DFT results

Crystal	Symmetry	Functional	States at the Fermi level [per eV per atom]
Ti7Co3	P63mc	r²SCAN	0.97
Mg4Ag15In	P4/mmm	r²SCAN	0.29
Ni2 Rh3 Ru1	No. 70	r²SCAN	1.16
Au2 Ca1 Zn6	No. 123	r²SCAN	0.29
Ag1 Ba6 Zn2	No. 71	r²SCAN	0.69
CrFe7Al4	P-3m1	r²SCAN	0.50
Bi3 O12 Sr5	No. 2	r²SCAN	0.14
F11 Np2 Th1	No. 72	r²SCAN+U	0.37
Er1 Mn2	No. 63	r²SCAN	0.75
BaPt2BiSb	P21/m	r²SCAN+rVV10	0.49
Cu6 Hf1 Zn6	No. 71	r²SCAN	0.43
Y2In3Sn3	Pmmm	r²SCAN	0.43